Within r²SCAN, the antiperovskite Mn3RhN(111) surface [Pm-3m, #221] (terminated by half a layer of N, with Mn3Rh beneath) is found to have a WF of 4.83 eV.
The (001) surface of CaCrSi4O10 [P4/ncc] (ending in half a plane of Ca over CrO4, from the bulk band edges) was studied in HSE, where its VBM depth below vacuum equals 4.74 eV.
the melilite-type Na2LiBe2F7(110) surface (BeF-terminated, with 2 F beneath, from the bulk band edges) was studied in r²SCAN, where its VBM depth below vacuum equals 8.64 eV.
Within HSE, the V_O-Nb_Hf complex in monoclinic HfO2 [P2_1/c, #14] (remark: another spin is within 0.1 eV) is found to have a net spin moment at charge -3 of 2 Bohr magnetons.
Within r2SCAN with HSE06 band edges, the F_i defect in Pb2(SO4)F2 [C2/c, #15] (remark: further charges may be stable) is found to have a no-phonon line energy for electron trapping by the defect in charge state 0 of 4.12 eV, a relaxation energy for electron capture in charge state 0 of 1.89 eV, an average phonon energy for electron capture in charge state 0 of 73 meV, a classical electron capture barrier for charge state 0 of 0.65 eV, a peak photon energy emitted if electron capture by the 0 charge state is radiative of 2.23 eV and a luminescence band width at 300 K for capture of an electron by the defect with charge 0 of 0.93 eV.
S vacancy in sulvanite Cu3VS4 [P-43m] was studied in r2SCAN with HSE06 band edges (remark: further charges may be stable), where its E(0/+) - E_VBM equals 0.92 eV and its E_CBM - E(0/+) equals 1.11 eV.
The Ta_Ti defect in rhombohedral BaTiO3 was studied in HSE (remark: further charges may be stable), where its E(0/+) - E_VBM equals 3.37 eV and its E_CBM - E(0/+) equals 0.83 eV.
Within r²SCAN, the orthorhombic BaCO3(100) surface [Pnma, #62] (CO3-terminated, with 2 Ba beneath) is found to have a shift of the outer O atoms toward the vacuum, relative to the slab midplane of -0.21 Å and a shift of the outer C atoms toward the vacuum, relative to the slab midplane of -0.20 Å.
Within HSE, the (001) surface of CuAuSe4 [P21/m] (ending in Se over Cu, from the bulk band edges) is found to have an E_vac − E_CBM of 4.83 eV.
the Cu2ZnGeTeS3(010) surface [Cm, #8] (Cu-terminated, with S beneath) was studied in r²SCAN, where its WF equals 5.54 eV.
The Mg_Sb defect in Sb2(SO4)3 [P2_1/c, #14] (site 4e at 0.35 0.06 0.78) was studied in r2SCAN with HSE06 band edges (remark: further charges may be stable), where its no-phonon line energy for electron trapping by the defect in charge state 0 equals 4.06 eV, its relaxation energy for electron capture in charge state 0 equals 1.66 eV, its average phonon energy for electron capture in charge state 0 equals 72 meV, its classical electron capture barrier for charge state 0 equals 0.87 eV, its peak photon energy emitted if electron capture by the 0 charge state is radiative equals 2.40 eV and its luminescence band width at 300 K for capture of an electron by the defect with charge 0 equals 0.87 eV.
The P_Si defect in Ru2HfSi [Fm-3m, #225] was studied in r2SCAN with HSE06 band edges, where its E(0/+) - E_VBM equals 0.84 eV and its E_CBM - E(0/+) equals 0.00 eV.
Within r²SCAN, a disordered solid solution of Ti3Ga0.25Ge0.75C2 [P6_3/mmc, #194] is found to have a mixing enthalpy of -6.6 meV atom⁻¹, a regular solution parameter Ω of -0.212 eV per shared site, a ρ of 5.38 g/cm³ and an excess volume relative to Vegard's law of -0.1 %.
Within HSE, C on Al's site next to a vacancy of Al in α-Al2O3 [R-3c] is found to have an E(−/0) - E_VBM of 1.42 eV, an E_CBM - E(−/0) of 6.69 eV, an E(2−/−) - E_VBM of 1.71 eV and an E_CBM - E(2−/−) of 6.39 eV.
Within r²SCAN, the V_O-La_Zr complex in ordered Hf0.5Zr0.5O2 [Pc, #7] (an ordered alloy) is found to have a metastable E(2−/−) - E_VBM of 4.39 eV and a metastable E(3−/2−) - E_VBM of 4.38 eV.
Within r²SCAN, the Mg2InGa2(210) surface [P4/mbm, #127] (In-terminated, with Ga beneath and, on the other side, Ga-terminated, with Ga and Mg beneath) is found to have a mean E_surf of 0.61 J/m^2 and a half the trace of the mean surface stress tensor (tensile positive) of 0.9 N/m.